The (001) surface of SrLaMgTaO6 (Pc) was studied in r2SCAN+rVV10 (remark: may be polar), where its surface energy equals 1.7 J/m².